Simulation summary

Within r²SCAN, Cr2La3C6 (P6_3/m, No. 176) is found to have an EFG tensor eigenvalue Vzz for La of 4.95 ×10²¹ V/m², an asymmetry parameter η of the La EFG tensor of 0.44, a La quadrupolar coupling constant CQ (absolute value) of 24.7 MHz and a max. NQR freq. (La) of 5.18 MHz. Within r²SCAN, CuRu2MgY4 (R-3m, No. 166) is found to have a shear modulus μ of 30.4 GPa, a Young's modulus of 81.6 GPa, a Poisson coefficient of 0.34, a density of 6.32 g/cc, a bulk modulus B of 86.3 GPa and a universal anisotropy factor AU of 0.02. Mo2Nb (Fmmm, No. 69) was studied in r²SCAN, where its Mo quadrupolar coupling constant CQ (absolute value) equals 0.643 MHz and its max. NQR freq. (Mo) equals 0.189 MHz. Rh3Pu2As (R-3m, No. 166) was studied in r²SCAN, where its EFG tensor eigenvalue Vzz for Rh equals 4.92 ×10²¹ V/m², its asymmetry parameter η of the Rh EFG tensor equals 0.42, its EFG tensor eigenvalue Vzz for As equals 0.81 ×10²¹ V/m², its asymmetry parameter η of the As EFG tensor equals 0.57, its As quadrupolar coupling constant CQ (absolute value) equals 6.12 MHz and its max. NQR freq. (As) equals 3.22 MHz. Within HSE06, PtScLiGe (F-43m, No. 216) is found to have a computed minimum vertical gap between the valence and conduction bands of 1.63 eV, a computed fundamental gap including spin–orbit effects of 1.33 eV and a computed direct band gap with SOC of 1.57 eV. BiPaSi2O8 (I-4m2) was studied in r2SCAN+SOC, where its band gap Eg including spin-orbit coupling (r2SCAN) equals 2.19 eV. NpInLiCl6 (P-31c, No. 163) was studied in r2SCAN+rVV10, where its volume per atom equals 28.9 Å³ per atom. Within r2SCAN+rVV10, C14H15N5S (P-1) is found to have a number of 2p electrons per carbon atom in filled states of 2.8, a barycentre of the filled part of the C 2p band referenced to the valence band edge Ev of -5.53 eV, a number of 1s electrons per hydrogen atom in filled states of 0.7, a barycentre of the filled part of the H 1s band referenced to the valence band edge Ev of -5.88 eV, a number of 2p electrons per nitrogen atom in filled states of 3.2 and a barycentre of the filled part of the N 2p band referenced to the valence band edge Ev of -4.79 eV.